{"compound": "Ag3Bi", "space_group": "Pm-3m", "method": "LDA", "lattice constant a [Å]": 4.236}
{"compound": "iron monoaluminide (FeAl)", "space_group": "Pm-3m", "system": "(1 1 0) surface, 10.2 Å film", "method": "PBE+rVV10L", "magnetic moment [μB/atom]": 0.64}
{"compound": "ordered W0.25Mo0.75Te2", "space_group": "Imm2", "method": "HSE06@PBE", "theoretical widest gap near the Fermi level [eV]": 1.138, "theoretical gap between filled and empty levels [eV]": 1.138}
{"compound": "CdZn2O3", "space_group": "Imm2", "system": "indium substituting for zinc (In_Zn), 1 in 10", "method": "PBE", "remark": "doubtful: it includes the strain energy of another functional's geometry", "substitution energy [eV]": 0.05}
{"compound": "ordered Ga0.75Al0.25P0.5As0.5", "space_group": "Cm", "system": "(0 1 0) surface, 5.9 Å film", "method": "PBE", "theoretical smallest direct gap [eV]": 0.478}
{"compound": "ordered In0.75Ga0.25As0.75P0.25", "space_group": "Amm2", "method": "PBE+D3(BJ)", "volume [Å³/atom]": 26.4}
{"compound": "YInN2", "space_group": "P4/mmm", "system": "(1 1 0) surface, 9.5 Å film", "method": "PBE", "remark": "doubtful: the k-mesh, or the interpolation on it, may be too coarse", "density of states at the Fermi level [states/eV per atom]": 0.046}
{"compound": "BiSb3Te6", "space_group": "Cm", "method": "PBEsol", "volume [Å³/atom]": 31.4}